## hcp Mg (space group P63/mmc)
rVV10 results
average DOS within approximately ±0.2 eV of the Fermi level: 0.381 states/eV per atom
⟨vF⟩: 10.53 10⁵ m/s

## NiAuSn8 (space group C222)
GGA-PBEsol results
average DOS within approximately ±0.2 eV of the Fermi level: 0.390 states/eV per atom

## Li3SeS2 (space group P4/mmm), at 5 GPa
GGA-PBE results
average DOS within approximately ±0.2 eV of the Fermi level: 0.278 states/eV per atom

## TiMoN2 (space group P-6m2)
GGA-PBE results
average DOS within approximately ±0.2 eV of the Fermi level: 0.600 states/eV per atom
⟨vF⟩: 2.547 10⁵ m/s
intraband plasma frequency ωp (isotropic average): 3.657 eV
ab-plane unscreened plasma frequency: 3.929 eV
bare c-axis plasma frequency ωp,c: 3.042 eV
mean ρ0 × λ over crystal directions: 10.65 10⁻¹⁶ Ω m²

## Sc3CoC4 (space group Immm)
LDA results
average DOS within approximately ±0.2 eV of the Fermi level: 0.381 states/eV per atom

## FeNiB2 (space group Amm2), -0.75% uniaxial strain along [100]
GGA-PBE results
average DOS within approximately ±0.2 eV of the Fermi level: 0.383 states/eV per atom
⟨vF⟩: 3.492 10⁵ m/s
spin polarization near EF: 8.53 %
largest single-site spin moment (m_max): 1.205 Bohr magnetons
strain energy: 0.406 meV atom⁻¹
uniaxial stress (tension positive): -2.261 GPa

## S (space group Pbam)
GGA-PBE results
average DOS within approximately ±0.2 eV of the Fermi level: 0.453 states/eV per atom
⟨vF⟩: 8.358 10⁵ m/s

## RhO2 (space group I41/amd)
GGA-PBEsol results
average DOS within approximately ±0.2 eV of the Fermi level: 0.734 states/eV per atom
total energy with respect to the rutile-type structure: 224.3 meV atom⁻¹